{"formula": "clean (101)-oriented anatase-type TiO2 surface", "case": "Cl atom (bonded to Hf) of intact adsorbed HfCl4, coverage 0.86 per nm²", "xc": "r²SCAN+rVV10", "bond length Cl-Hf [Å]": 2.34, "height above the adsorbate-free surface's top heavy atom [Å]": 3.7}
{"formula": "clean Ru(0001)", "case": "Cl atom (bonded to Hf, and to Ru of the surface; one of 2 alike) of intact adsorbed HfCp2Cl2, coverage 0.99 per nm²", "xc": "r²SCAN+rVV10", "remark": "partly dissociated, with a bond stretched by over 18%", "bond length Cl-Hf [Å]": 2.56, "bond length Cl-Ru (to the surface) [Å]": 2.46, "height above the adsorbate-free surface's top heavy atom [Å]": 2.4}